{"formula": "Zr4Zn2O", "sg": "C2/m", "xc": "r²SCAN", "rms displacement of Zr along the a axis at 298 K [angstrom]": 0.075, "root mean square displacement (RMSD) of Zr along the crystallographic b axis at 298 K [angstrom]": 0.073, "root mean square atomic displacement (Zr, ∥ c, 298 K) [angstrom]": 0.072, "rms displacement of Zn along the a axis at 298 K [angstrom]": 0.087, "root mean square displacement (RMSD) of Zn along the crystallographic b axis at 298 K [angstrom]": 0.111, "root mean square atomic displacement (Zn, ∥ c, 298 K) [angstrom]": 0.084}
{"formula": "Ag2CdSiS4", "sg": "Pmn21", "xc": "r²SCAN", "rms displacement of Si along the a axis at 298 K [angstrom]": 0.102, "root mean square displacement (RMSD) of Si along the crystallographic b axis at 298 K [angstrom]": 0.107, "root mean square atomic displacement (Si, ∥ c, 298 K) [angstrom]": 0.104, "rms displacement of S along the a axis at 298 K [angstrom]": 0.130, "root mean square displacement (RMSD) of S along the crystallographic b axis at 298 K [angstrom]": 0.125, "root mean square atomic displacement (S, ∥ c, 298 K) [angstrom]": 0.124}
{"formula": "hexagonal La2O2S", "sg": "P-3m1", "xc": "r²SCAN", "root mean square atomic displacement (La, ∥ c, 298 K) [angstrom]": 0.068, "rms vibrational amplitude of lanthanum in a direction perpendicular to c at 298 K [angstrom]": 0.069, "root mean square atomic displacement (O, ∥ c, 298 K) [angstrom]": 0.083, "rms vibrational amplitude of oxygen in a direction perpendicular to c at 298 K [angstrom]": 0.086, "root mean square atomic displacement (S, ∥ c, 298 K) [angstrom]": 0.079, "rms vibrational amplitude of sulfur in a direction perpendicular to c at 298 K [angstrom]": 0.085}
{"formula": "orthorhombic O6PdPt2Sr", "sg": "Cmmm, #65", "xc": "r²SCAN", "rms displacement of Pt along the a axis at 298 K [angstrom]": 0.048, "root mean square displacement (RMSD) of Pt along the crystallographic b axis at 298 K [angstrom]": 0.055, "root mean square atomic displacement (Pt, ∥ c, 298 K) [angstrom]": 0.053, "rms displacement of O along the a axis at 298 K [angstrom]": 0.067, "root mean square displacement (RMSD) of O along the crystallographic b axis at 298 K [angstrom]": 0.069, "root mean square atomic displacement (O, ∥ c, 298 K) [angstrom]": 0.077}
{"formula": "CaSn2O5", "sg": "P-1", "xc": "r²SCAN", "rms displacement of O along the a axis at 298 K [angstrom]": 0.085, "root mean square displacement (RMSD) of O along the crystallographic b axis at 298 K [angstrom]": 0.097, "root mean square atomic displacement (O, ∥ c, 298 K) [angstrom]": 0.091}
{"formula": "trigonal BaO8PdV2", "sg": "P-3, #147", "xc": "r²SCAN", "root mean square atomic displacement (O, ∥ c, 298 K) [angstrom]": 0.111, "rms vibrational amplitude of oxygen in a direction perpendicular to c at 298 K [angstrom]": 0.102}
{"formula": "hexagonal CuDy3Se7Sn", "sg": "P63, #173", "xc": "r²SCAN", "root mean square atomic displacement (Se, ∥ c, 298 K) [angstrom]": 0.111, "rms vibrational amplitude of selenium in a direction perpendicular to c at 298 K [angstrom]": 0.100}
{"formula": "rhombohedral NY5", "sg": "R-3m, #166", "xc": "r²SCAN", "root mean square atomic displacement (Y, ∥ c, 298 K) [angstrom]": 0.095, "rms vibrational amplitude of yttrium in a direction perpendicular to c at 298 K [angstrom]": 0.093, "root mean square atomic displacement (N, ∥ c, 298 K) [angstrom]": 0.102, "rms vibrational amplitude of nitrogen in a direction perpendicular to c at 298 K [angstrom]": 0.086}